First-principles data

crystal & space group & functional & remark & result & experiment \\
\hline
orthorhombic FeMnO4 & Imma & DFT-HSE06 & - & E_f -1.31 eV atom⁻¹ & - \\
hexagonal CoLuSi & P63mc & DFT-r2SCAN & - & volume 16.3 Å³/atom & - \\
Pd3Au4Sn & P4mm & DFT-r2SCAN & - & E_f -0.22 eV atom⁻¹ & - \\
cubic Cl4K3Rb & Pm-3m & DFT-HSE06 & - & theoretical smallest direct gap 6.30 eV; ρ_calc 2.15 g/cm3; decomposition energy ΔEd (compound minus competing phases) 7 meV atom⁻¹ & K0.75Rb0.25Cl (alloy, rock salt, Fm-3m): density = 2.218 g/cm³ (300 K, X-ray density) \\
monoclinic ErHO2 & P21/m & DFT-r2SCAN & 4f levels left out & theoretical smallest direct gap 4.78 eV & - \\
monoclinic AlNaO6Pd2 & C2/m & r²SCAN+rVV10 & - & ρ_calc 4.81 g/cm3; crystal binding energy relative to isolated atoms 4.56 eV atom⁻¹ & - \\
trigonal AlBBe & P-3m1 & DFT-r2SCAN & - & ρ_calc 2.54 g/cm3; decomposition energy ΔEd (compound minus competing phases) 22 meV atom⁻¹; DOS at EF 0.06 per eV per atom & - \\
monoclinic Ag2CuO4Pt & P2/m & DFT-r2SCAN & - & volume 13.1 Å³/atom & - \\
hexagonal Be4C4MoNb & P63/mmc & DFT-r2SCAN & - & K0 264 GPa & - \\
triclinic CrH2IO6 & P1 & DFT-r2SCAN & - & shear modulus 84.9 GPa; modulus of elasticity in tension 194 GPa & - \\
tetragonal CdNi4Si & P4/mmm & DFT-r2SCAN & - & volume 14.0 Å³/atom & - \\
ζ-C3Nb4 & - & DFT-PBE & - & ρ_calc 7.72 g/cm3; decomposition energy ΔEd (compound minus competing phases) 30 meV atom⁻¹; crystal binding energy relative to isolated atoms 7.93 eV atom⁻¹; DOS at EF 0.28 per eV per atom & - \\
half-Heusler BiGdNi & - & DFT-r2SCAN & - & net spin moment 0.00 μB/atom & - \\
TiVSb & P63/mmc & DFT-PBE & - & net spin moment 0.00 μB/atom & - \\
Tl2CO3 & Cmc21 & DFT-HSE06 & - & theoretical smallest direct gap 3.72 eV & - \\
monoclinic Li2Mn3O6 & C2/m & r²SCAN+U & - & volume 9.4 Å³/atom & - \\